Computed values

binary-encounter-Bethe (BEB) theory on G0W0 levels//ωB97X-D3(BJ) gives gaseous MnO (name: manganese monoxide) (remark: not checked against measurements) a total electron ionization cross section at 10 eV of 0.161 Å², a total electron ionization cross section at 12 eV of 0.646 Å², a total electron ionization cross section at 15 eV of 1.53 Å², a total electron ionization cross section at 20 eV of 2.78 Å², a total electron ionization cross section at 30 eV of 4.34 Å² and a total electron ionization cross section at 50 eV of 5.68 Å².

rev-vdW-DF2 predicts that the surface reaction SiH₂I₂_ad → SiH₂I_ad + I_ad on Si-terminated TaSi₂(101̄2) in the presence of 7.9 coadsorbed Br per nm² (in-plane cell area 1.53 nm²) (remark: not checked against measurements; the surface itself rearranges; an adsorbed state may be short-lived; it may split as it lands; the layer rearranges into a higher form than its reference, and a lower one may exist; the layer has a lower arrangement that the search missed; may include a further rebuilding of the surface) has a reaction energy relative to isolated adsorbed species, without coadsorbate interactions of 0.67 eV.